Simulation summary

1. P3S2SeY6 in C2/m, monoclinic: r²SCAN average Bader volume per Y atom 15.3 Å3, average Bader volume per P atom 30.1 Å3, average Bader volume per Se atom 31.1 Å3, average Bader volume per S atom 28.7 Å3
2. Ir2Mg6Pt in P-3m1, trigonal: r²SCAN average Bader volume per Mg atom 6.0 Å3, average Bader volume per Ir atom 41.9 Å3, average Bader volume per Pt atom 28.9 Å3
3. Bi3La2Rh4 in Cmce, orthorhombic: r²SCAN average Bader volume per La atom 22.1 Å3, average Bader volume per Rh atom 20.7 Å3, average Bader volume per Bi atom 23.8 Å3
4. SrGa2H2 in P-3m1: r²SCAN average Bader volume per Sr atom 18.5 Å3, average Bader volume per Ga atom 21.4 Å3, average Bader volume per H atom 8.5 Å3